Computed values

| crystal | space group | case | method | surface energy σ [J m⁻²] |
|---|---|---|---|---|
| monoclinic Sm3SiS6Cl | #4 | (100) slab | r2SCAN | 0.47 |